Simulation summary

N on O's site next to Ti on Zr's site in monoclinic ZrO2 in P21/c (charge -1, on the O site with 4 Zr at 2.15 to 2.27 Å, atom: Ti with 1 N at 1.94 Å and 6 O at 1.96 to 2.39 Å, part of the defect) was studied in r2SCAN ΔSCF (remark: such values missed their lab check, which had only other elements), where its Ti 2p BE shift referenced to the titanium-on-zirconium defect with charge 0 equals -0.88 eV, its initial-state Ti 2p binding-energy shift with respect to the Ti_Zr defect with charge 0 equals -0.76 eV and its final-state component of the Ti 2p CLS (vs. Ti_Zr with q = 0) equals -0.12 eV.